Simulation summary

crystal; symmetry; functional; double refraction at 193 nm calculated from HSE06 hybrid-functional bands; real part of the complex refractive index at 193 nm from HSE06 bands
tetragonal zinc silicate (Zn₂SiO₄); I4̄2d; hybrid DFT (HSE06); 0.040; 1.90